crystalline W$_{3}$Hf gate electrode on a-ZrO$_{2}$, with 4.5 interfacial O atoms per nm² by r2SCAN with HSE06 band edges (remark: a learned potential made the glass; doubtful) -> E$_{F}$ − E$_{v}$ at the interface 4.059 eV
cubic Si (110)/tetragonal Ga$_{2}$AsP (100) [zincblende (110)] stack, fit 3 by r2SCAN+rVV10 (remark: this method missed its lab check) -> valence band discontinuity ΔE$_{v}$ (positive if higher in Si) 0.05 eV, conduction band discontinuity ΔE$_{c}$ (positive if higher in Si) -0.59 eV